DFT results

| Formula | Space group | Functional | Average distance from Rb to its 20 nearest neighbors [Å] | Average distance from K to its 20 nearest neighbors [Å] |
|---|---|---|---|---|
| KRbMg3GeP4 | P2 | r2SCAN | 3.964 | 3.965 |